First-principles data

Q: What does PBEsol on HSE06 geometries give for Hf_{Al}-H_{i} in alpha-aluminium oxide in R-3c (charge +1, spin 1/2, about C1 symmetry, nucleus: O with 3 Al at 1.85 to 2.00 Å and 1 Hf at 1.99 Å, 2.33 Å from the atom with the most spin) (remark: this charge is never the stable one)?
A: The isotropic ¹⁷O HFCC is -1.64 MHz, the axial component of the ¹⁷O hyperfine tensor, (A∥ − A_iso)/2 is -4.20 MHz, the eQV_zz/h at the ¹⁷O nucleus is 2.34 MHz and the spin-up minus spin-down electron count in the atom's Voronoi cell is 0.024 electrons.